First-principles data

formula & symmetry & theory & result \\
\hline
FeCoYO5 & No. 14 & r2SCAN+U & NN Co–O separation 1.84 Å; NN Fe–O separation 1.87 Å; NN Y–O separation 2.30 Å \\
ordered Sc3SiSe0.5S1.5 & No. 12 & r2SCAN & NN Sc–Si separation 2.61 Å; NN Sc–S separation 2.62 Å; NN Sc–Se separation 2.74 Å \\
AlInMgO4 & No. 91 & r2SCAN & NN Al–O separation 1.80 Å; NN Mg–O separation 2.06 Å; NN In–O separation 2.13 Å \\
C7H4O2SZn & No. 15 & r2SCAN+rVV10 & NN H–C separation 1.08 Å; NN C–O separation 1.26 Å; smallest carbon–carbon separation d_min 1.38 Å; NN C–S separation 1.78 Å; NN Zn–O separation 1.98 Å \\
Ir5Co4 & No. 139 & r2SCAN & smallest cobalt–cobalt separation d_min 2.59 Å; NN Co–Ir separation 2.61 Å \\
Ru3Y2Si & No. 194 & r2SCAN & NN Ru–Si separation 2.60 Å; NN Y–Ru separation 3.01 Å \\
Rh2HgS4 & No. 227 & r2SCAN & NN Rh–S separation 2.38 Å; NN Hg–S separation 2.54 Å \\
CuCr3P4O16 & No. 6 & r2SCAN+U & NN P–O separation 1.50 Å; NN Cu–O separation 1.89 Å; NN Cr–O separation 1.91 Å \\
CuRaP2O7 & No. 2 & r2SCAN & NN P–O separation 1.49 Å; NN Cu–O separation 1.93 Å; NN Ra–O separation 2.83 Å \\
MnAc6Si2S14 & No. 143 & r2SCAN+rVV10 & NN Si–S separation 2.10 Å; NN Mn–S separation 2.64 Å; NN Ac–S separation 2.95 Å \\
ordered Sr0.25Ca0.75S & No. 65 & r2SCAN & NN Ca–S separation 2.84 Å; NN Sr–S separation 2.95 Å \\
ZrCoRhAl & F-43m & r2SCAN & NN Co–Al separation 2.69 Å; NN Zr–Co separation 2.69 Å; NN Zr–Rh separation 2.69 Å \\
NbTi3La3Ba2O15 & No. 158 & r2SCAN & NN Ti–O separation 1.81 Å; NN Nb–O separation 1.86 Å; NN La–O separation 2.44 Å; NN Ba–O separation 2.70 Å \\
ordered InBr0.2Cl0.8 & No. 87 & r2SCAN+rVV10 & NN In–Cl separation 2.82 Å; NN In–Br separation 3.11 Å \\
Ga3In2P3S3 & No. 25 & r2SCAN & NN Ga–S separation 2.31 Å; NN Ga–P separation 2.35 Å; NN In–S separation 2.39 Å \\
ZrN2H4F2 & No. 12 & r2SCAN+rVV10 & NN N–H separation 1.02 Å; NN H–F separation 1.95 Å; NN Zr–F separation 1.98 Å \\
NaClF6 & No. 12 & r2SCAN+rVV10 & NN Cl–F separation 1.78 Å; NN Na–F separation 2.30 Å \\
Sn9Mg2O13 & No. 12 & r2SCAN & NN Sn–O separation 1.98 Å; NN Mg–O separation 2.03 Å \\
C7H8N2 & I-4 & r2SCAN+rVV10 & NN H–N separation 1.02 Å; NN C–H separation 1.08 Å; NN C–N separation 1.31 Å; smallest carbon–carbon separation d_min 1.39 Å \\
Np3NiRb2O12 & No. 12 & r2SCAN+U & NN Np–O separation 1.86 Å; NN Ni–O separation 2.02 Å; NN Rb–O separation 3.22 Å \\
C14H13CoNO7 & No. 2 & r2SCAN+rVV10 & NN H–O separation 0.98 Å; NN H–C separation 1.08 Å; NN C–O separation 1.25 Å; NN N–C separation 1.35 Å; smallest carbon–carbon separation d_min 1.37 Å; NN Co–O separation 2.04 Å \\
AgPd4Mg & No. 12 & r2SCAN & NN Mg–Pd separation 2.70 Å; NN Pd–Ag separation 2.71 Å \\
Ti3InSe6 & No. 148 & r2SCAN+rVV10 & NN Ti–Se separation 2.55 Å; NN In–Se separation 3.12 Å \\
Sc2AuSi2 & P4/mbm & r2SCAN & smallest silicon–silicon separation d_min 2.35 Å; NN Au–Si separation 2.57 Å; NN Sc–Si separation 2.76 Å \\
Th4CoSe2S & No. 10 & r2SCAN+rVV10 & NN Co–Th separation 2.72 Å; NN Th–S separation 2.85 Å; NN Th–Se separation 2.99 Å \\
Bi2PbK2 & No. 12 & r2SCAN+rVV10 & smallest bismuth–bismuth separation d_min 3.07 Å; NN Pb–Bi separation 3.11 Å; NN K–Bi separation 3.58 Å \\
zinc-blende CuCl & F-43m & r2SCAN & NN Cu–Cl separation 2.32 Å \\
CuMo2O7 & P2/c & r2SCAN+U & NN Mo–O separation 1.72 Å; NN Cu–O separation 1.91 Å \\
C10H4N4S4 & No. 14 & r2SCAN+rVV10 & NN C–H separation 1.08 Å; NN C–N separation 1.32 Å; NN C–S separation 1.71 Å \\
CsKS & Pnma & r2SCAN+rVV10 & NN K–S separation 3.15 Å; NN Cs–S separation 3.48 Å \\
Ca5Bi6O8Cl12 & Immm & r2SCAN & NN Bi–O separation 2.25 Å; NN Ca–O separation 2.38 Å; NN Ca–Cl separation 2.57 Å; NN Bi–Cl separation 3.07 Å \\
Pu2CeO4 & No. 227 & r2SCAN+U & NN Ce–O separation 2.36 Å; NN Pu–O separation 2.40 Å \\